Within r2SCAN+rVV10, TiMnTe4 in P-3m1 is found to have a V/N of 27.2 Å3/atom. Nb2Ru3Sn2 in R3m was studied in DFT-PBEsol, where its V/N equals 17.2 Å3/atom.